Crystal  Symmetry  System  Functional  Remark  m_e* [m_0]
hexagonal WMoS₄  P-6m2  (0001) plane strained biaxially by +2.4%, remaining dimensions unchanged  GFN1-xTB (tight binding)  doubtful: it relaxed to a cell whose proportions differ from the given one's by over 8%  0.79
cubic Li₄OS  P-43m  -  PBEsol+D3(BJ)  -  0.41